First-principles data

According to DFT-LDA, K2LiScI3Br3 in Cm (remark: doubtful: it includes the strain energy of another functional's geometry) has a mixing energy relative to K2LiScBr6 and K2LiScI6 in the I4/m structure of -0.084 meV/atom.